Calculated properties

With r2SCAN+rVV10, we obtain for GeNbO4 [I41/a] a calculated smallest direct gap of 1.41 eV.

With PBEsol+DMFT at 600 K, paramagnetic, we obtain for Ni4La3CaO12 [Im-3, no. 204] (double counting: following, kelvin: 600) a band gap of the paramagnetic state from DMFT of 0.0 eV, a mass enhancement m*/m from DFT+DMFT of 2.0, a DMFT-calculated electronic heat capacity coefficient per f.u. of 31.1 mJ/(mol K²), a DMFT long-time local moment along one axis in the paramagnetic state, maximum over sites of 0.4 μ_B and a maximum DMFT instantaneous local moment √⟨m_z²⟩ of 1.28 μ_B.

With DFT-PBE, we obtain for Al2Cu5Mg [P4/mmm, no. 123] a volume of 13.4 Å³/atom.

Calculations on LiCs2AsO4 [I-4, no. 82] with TASK yield a calculated band gap E_g of 6.44 eV.

With DFT-r2SCAN, we obtain for GdBaSb [I4/mmm, no. 139] a volume of 36.7 Å³/atom.

With r2SCAN+U, we obtain for ZnFe3O6 [R-3] a total magnetic moment per atom of 0.40 μB per atom.

Calculations on SnZrF6 [Fm-3m, no. 225] with DFT-r2SCAN yield a mass density of 3.13 g/cm³, an energy above the convex hull of competing phases of 82 meV per atom and a cohesive energy (E_coh) of 5.13 eV atom⁻¹. When SnZrF6 (phase not stated) is measured, the density is 4.21 g/cm³ (298 K).

Calculations on Bi2Au3K3 [R-3m, no. 166] with r2SCAN+rVV10 yield a B_0 of 24 GPa.

With DFT-r2SCAN, we obtain for CoSr2TlO5 [P4/mmm, no. 123] (remark: the magnetic order is undecided) a total magnetic moment per atom of 0.33 μB per atom.

With DFT-PBE, we obtain for ReC [Pmma] a formation energy of 0.88 eV atom⁻¹.

With r2SCAN+rVV10, we obtain for Ca4SbAsO [Pnma, no. 62] a mass density of 3.53 g/cm³, an energy above the convex hull of competing phases of 81 meV per atom and a cohesive energy (E_coh) of 4.36 eV atom⁻¹.

With HSEsol, we obtain for Au3RbSe2 [P63/mmc, no. 194] a calculated smallest direct gap of 1.65 eV, a mass density of 6.65 g/cm³ and an energy above the convex hull of competing phases of 48 meV per atom.

With r2SCAN+rVV10, we obtain for InNaK2P2 [Ibam, no. 72] a formation energy of -0.58 eV atom⁻¹.

Calculations on LiReO4 (lithium perrhenate) [P1, no. 1] with DFT-PBE yield a formation energy of -1.90 eV atom⁻¹. As measured, LiReO4 (phase not stated) has a formation enthalpy of -253.4 kcal/mol (298 K).

Calculations on KPaF6 [R3] with DFT-r2SCAN yield a volume of 20.1 Å³/atom.

Calculations on Au3Pd2Sr [P6/mmm, no. 191] with DFT-r2SCAN yield a total magnetic moment per atom of 0.00 μB per atom.

Calculations on MnPtF6 [R-3] with DFT-r2SCAN yield a mass density of 5.70 g/cm³, an energy above the convex hull of competing phases of -10 meV per atom and a cohesive energy (E_coh) of 3.88 eV atom⁻¹. When it is measured, the density is 5.64 g/cm³ (LiSbF6 type, powder).

Calculations on Cu2LaLiO5 [P-1, no. 2] with r2SCAN+rVV10 yield a shear elastic modulus of 46 GPa and a modulus of elasticity in tension of 121 GPa.

With DFT-r2SCAN, we obtain for IrNaS2 [P-3m1, no. 164] a formation energy of -0.86 eV atom⁻¹.

Calculations on MnMgCs2F6 [R-3m, no. 166] with DFT-HSE06 yield a HSE06 band gap reduction on ferromagnetic spin alignment of 0.21 eV and a HSE06 band gap in the ferromagnetic state of 6.00 eV.

With DFT-r2SCAN, we obtain for Mn3NaGe4O12 [Im-3, no. 204] a formation energy of -1.82 eV atom⁻¹.

Calculations on ThC2N4 [P4/mcc, no. 124] with DFT-r2SCAN yield a volume of 17.6 Å³/atom.

Calculations on InNa5Se4 [I222, no. 23] with r2SCAN+rVV10 yield a formation energy of -1.13 eV atom⁻¹.

Calculations on niningerite (magnesium sulfide) with r2SCANh yield a total magnetic moment per atom of 0.00 μB per atom.

With DFT-PBE, we obtain for AgFeO2 (silver ferrite) [Pna21, no. 33] a formation energy of -0.82 eV atom⁻¹.

Calculations on CoRh9 [C2/m] with DFT-r2SCAN yield a total magnetic moment per atom of 0.00 μB per atom.

With DFT-r2SCAN, we obtain for Ni3CoMg4Si4 [P-42m, no. 111] a volume of 14.8 Å³/atom.

Calculations on IrOs3Gd2 [P63/mmc, no. 194] with DFT-r2SCAN yield a mass density of 16.47 g/cm³, an energy above the convex hull of competing phases of -14 meV per atom, a cohesive energy (E_coh) of 7.00 eV atom⁻¹ and an electronic DOS g(E_F) of 0.71 per eV per atom.

With DFT-HSE06, we obtain for AlLiK2P2 [Ibam, no. 72] a calculated smallest direct gap of 2.98 eV.

Calculations on CaTlI3 [R3c, no. 161] with a learned potential, harmonic, on a structure that the potential relaxed and DFT didn't yield a minimum optical mode frequency at Γ from a machine-learning force field (MLFF, imaginary modes negative) of 28 cm⁻¹, an ω_max(Γ) (MLIP, no LO-TO splitting) of 187 cm⁻¹, a lowest phonon frequency at cell-doubling wavevectors from a machine-learning potential (negative if imaginary) of 11 cm⁻¹, a frequency of the most unstable phonon mode with a machine-learned interatomic potential (negative, or 0 if all modes are stable) of 0 cm⁻¹, a phonon ω_max (MLIP) of 208 cm⁻¹ and a mean phonon frequency ⟨ω⟩ (MLIP) of 79 cm⁻¹.

With r2SCAN+U, we obtain for BaCoAlO4 [Pm] a total magnetic moment per atom of 0.00 μB per atom.

With DFT-r2SCAN, we obtain for TiNbFe3Al [P63mc] a volume of 13.6 Å³/atom.